Calculated properties

r2SCAN + spin-orbit coupling gives Ca5Pb3 (P63/mcm, No. 193) (r²SCAN geometry) a vF (Fermi-surface average) of 1.74 ×10⁵ m/s. r2SCAN + spin-orbit coupling gives LiAg (I41/amd, No. 141) (r²SCAN geometry) (remark: the lattice has imaginary phonons at 295 K in one or more functionals) a vF (Fermi-surface average) of 10.2 ×10⁵ m/s. HSE06 predicts that rock-salt yttrium monoarsenide (Fm-3m, No. 225) (r²SCAN geometry) has a vF (Fermi-surface average) of 6.30 ×10⁵ m/s. r2SCAN + spin-orbit coupling predicts that LiYGa4 (P-6m2, No. 187) (r²SCAN geometry) has a vF (Fermi-surface average) of 6.11 ×10⁵ m/s. LAK gives Li2Tl (Cmcm, No. 63) (r2SCAN-relaxed structure, a < c < b) a vF (Fermi-surface average) of 9.91 ×10⁵ m/s. r2SCAN + spin-orbit coupling predicts that Lu5Ir2 (C2/c, No. 15) (r2SCAN-optimized geometry with lattice parameters b < c < a) has a vF (Fermi-surface average) of 1.79 ×10⁵ m/s. HSE06 predicts that HfRuP (P-62m) (r2SCAN structure) has a vF (Fermi-surface average) of 3.60 ×10⁵ m/s. PBEsol gives rhombohedral Ni3Se2 (R32) (r2SCAN structure) a vF (Fermi-surface average) of 3.93 ×10⁵ m/s. PBEsol predicts that β1-Cu3Al (Fm-3m, No. 225) (r²SCAN geometry) (remark: the lattice has imaginary phonons at 295 K in one or more functionals) has a vF (Fermi-surface average) of 12.0 ×10⁵ m/s. r2SCAN gives B2 YCd (r²SCAN geometry) a vF (Fermi-surface average) of 5.02 ×10⁵ m/s. LAK predicts that Zr5Pt3 (P63/mcm) (r2SCAN structure) has a vF (Fermi-surface average) of 2.69 ×10⁵ m/s. HSE06 gives Au (Fm-3m) (r2SCAN structure) a vF (Fermi-surface average) of 16.6 ×10⁵ m/s. HSE06 predicts that Pd5HgSe (P4/mmm) (r2SCAN structure) has a vF (Fermi-surface average) of 5.84 ×10⁵ m/s. r2SCAN gives B2 ScRu (Pm-3m) (r2SCAN structure) a vF (Fermi-surface average) of 7.66 ×10⁵ m/s. r2SCAN gives Hf2Pt3 (I4/mmm, No. 139) (r²SCAN geometry) (remark: the lattice has imaginary phonons at 295 K in one or more functionals) a vF (Fermi-surface average) of 6.48 ×10⁵ m/s. PBEsol gives Au2Al (Pnma) (r2SCAN structure, axes b < a < c) a vF (Fermi-surface average) of 10.4 ×10⁵ m/s.